SnNiBr4, sheet / HSE03 / ionization energy: 6.1 eV